With LAK on r²SCAN geometries, we obtain for Mo_Zn-doped MgZnO₂ (Pmc21) at 12.5% site fraction, 2.6×10²¹ Mo/cm³ (ordered alloy, periodic array of neutral dopants, at the undoped r2SCAN lattice, site symmetry m, no spin-orbit coupling) (remark: not checked against measurements; the host is distorted throughout the cell; another form is close in energy, and other methods may prefer it) a magnetic moment per dopant of 2 μB, a magnetic moment on Mo of 1.66 μB and a magnetic moment on Mo's neighbors of 0.11 μB.
With HSE06 on r²SCAN geometries, we obtain for crystalline AlSb (F-43m) containing 6.25 Si_Al impurities per hundred Al sites (1.1×10²¹ cm⁻³) (periodic array of neutral dopants, at the undoped r2SCAN+rVV10 lattice, no spin-orbit coupling) (remark: not checked against measurements; unreliable, as the coarse k-mesh may polarize the carriers falsely; its carriers are neither clearly free nor bound) a magnetic moment per dopant of 0.28 μB, a magnetic moment on Si of 0.02 μB and a magnetic moment on Si's neighbors of 0.05 μB.